First-principles data

Formula & Symmetry & expt. & Theory & Remark & E_f [eV/atom] \\
\hline
TiHfSr2O6 & Amm2, No. 38 & - & PBE+rVV10L & doubtful: it includes the strain energy of another functional's geometry & -3.3 \\
Mo2W2SeTe7 & Pm, No. 6 & - & optB88-vdW & - & -0.1 \\
cuprous aluminate & P3m1, No. 156 & - & DFT-PBE & - & -1.6 \\
Sn5C4Ge & R3m, No. 160 & - & rev-vdW-DF2 & - & 0.8 \\
TiHfSi2 & Cmmm, No. 65 & - & DFT-PBEsol & - & -0.5 \\
PbSi2Ge3 & I-4m2 & - & DFT-r2SCAN & - & 0.2 \\
potassium thioantimonate & I-43m, No. 217 & - & MACE-MPA-0 (machine-learned potential) & - & -0.9 \\
GaIn2Se3 & C2/m, No. 12 & - & PBEsol+D3 & doubtful: it includes the strain energy of another functional's geometry & -0.5 \\
sodium lanthanum titanate & I-42m, No. 121 & - & DFT (LDA) & doubtful: it includes the strain energy of another functional's geometry & -3.4 \\
WTa2C3 & P-3m1, No. 164 & - & DFT-PBEsol & - & -0.4 \\
IrNi2PtGe2Si2 & Pm, No. 6 & - & DFT (LDA) & doubtful: it includes the strain energy of another functional's geometry & -0.5 \\
VCrLa2O6 & P4/mmm, No. 123 & - & vdW-DF-cx & doubtful: it includes the strain energy of another functional's geometry & -3.1 \\
WRuC2 & P3m1, No. 156 & - & DFT-PBEsol & - & 0.6 \\
FeBi2LaO6 & R3, No. 146 & - & DFT (LDA) & doubtful: it includes the strain energy of another functional's geometry & -1.8 \\
WMo3Te8 & Imm2, No. 44 & - & MACE-MPA-0 (machine-learned potential) & doubtful: it includes the strain energy of another functional's geometry & -0.2 \\
In2Ga3AlP6 & Cm & - & PET-OMat-S (machine-learned potential) & - & -0.4 \\
NbBiBa2O6 & P4/mmm, No. 123 & - & LAK & doubtful: it includes the strain energy of another functional's geometry & -2.6 \\
InGa3Sb4 & P3m1, No. 156 & - & DFT-r2SCAN & - & -0.2 \\
silica & Ama2, No. 40 & SiO2 (phase not stated): formation enthalpy = -911 kJ/mol (298 K, crystalline) & PBEsol+D3(BJ) & - & -2.9 \\
HgCo2Ti & Fm-3m, No. 225 & - & DFT-PBEsol & - & -0.1 \\
HZO & Pmmn, No. 59 & - & DFT (LDA) & - & -3.9 \\
HgTe2I & Pmma & - & PET-MAD-S 1.6 (machine-learned potential) & - & -0.1 \\
W2MoSi6 & C2/m & - & MACE-MPA-0 (machine-learned potential) & - & -0.4 \\
Mo2VN3 & P-3m1, No. 164 & - & DFT-PBE & - & -0.8 \\